According to optB88-vdW, triclinic Cd$_{3}$Te$_{8}$Zn$_{5}$ (P1, triclinic) (remark: doubtful: it includes the strain energy of another functional's geometry) has an energy of mixing from ZnTe and CdTe in the I4/m structure of 4.531 meV/atom.